Computed values

At the DFT (r2SCAN) level, Nb$_{2}$AlN$_{3}$ (P6$_{3}$/mmc) shows a formation enthalpy of -1.4 eV per atom. According to DFT (r2SCAN), YCa$_{2}$P (P3m1) has a formation enthalpy of -0.9 eV per atom. At the r2SCAN+rVV10 level, Ga$_{2}$TeSe$_{2}$ (I4$_{1}$md) shows a formation enthalpy of -0.6 eV per atom. At the r2SCAN+rVV10 level, FeS (I-4m2) shows a formation enthalpy of -0.5 eV per atom. Measurements on FeS (troilite, P-62c) find a formation enthalpy of -24.2 kcal/mol (298 K). At the r2SCANh level, AgSbO$_{3}$ (F-43m) shows a formation enthalpy of -1.2 eV per atom. At the DFT (r2SCAN) level, Ag4WO5 (P4212) shows a formation enthalpy of -1.0 eV per atom. According to r2SCAN+U+rVV10, Zn$_{2}$VO$_{9}$P$_{2}$ (I4cm) has a formation enthalpy of -2.3 eV per atom. According to r2SCAN+rVV10, SnTi$_{2}$O$_{5}$ (Pnma) has a formation enthalpy of -2.8 eV per atom.